| Crystal | Symmetry | System | Theory | IP [eV] |
|---|---|---|---|---|
| Sb₄Se₃Te₃ | #31 | 2D form, 1 layer | HSE06@PBE | 4.59 |
| β-TaNO | P21/c | (001) surface, 7.7 Å film | AM05 | 6.67 |